First-principles data

Crystal	Symmetry	Case	Method	Result
Ta₂NbSb	P4₂/mmc	neutral Ta_Nb, 32 atoms/cell	rev-vdW-DF2	density of states within about 0.4 eV of the Fermi level 0.579 states/eV per atom
YPdSn	P31m	-	r²SCAN+rVV10	density of states within about 0.4 eV of the Fermi level 0.372 states/eV per atom
Ca₃Au₂Ga₇	C2/m	-	GGA-PBEsol	density of states within about 0.4 eV of the Fermi level 0.355 states/eV per atom
AuIn₂	Fm3̄m	Mg_Au, 1 of 8 replaced	r²SCAN+SOC	density of states within about 0.4 eV of the Fermi level 0.329 states/eV per atom
MoPt6Ni5	Cmmm	neutral Pt-on-Ni antisite (site 3 of 3), 36-atom cell	GGA-PBEsol	density of states within about 0.4 eV of the Fermi level 1.212 states/eV per atom; spin polarisation near the Fermi level -18.85 %; net spin moment of the cell 5.85 μB; largest spin moment on one atom 0.519 μB
Sc₃In₅	Cmmm	-	HSE06 hybrid DFT	density of states within about 0.4 eV of the Fermi level 0.457 states/eV per atom
PdNiGe	P4/nmm	-	BEEF-vdW	density of states within about 0.4 eV of the Fermi level 0.228 states/eV per atom
V₂GaC MAX phase	-	Al_Ga, 1 of 8 replaced	r²SCAN+SOC	density of states within about 0.4 eV of the Fermi level 0.557 states/eV per atom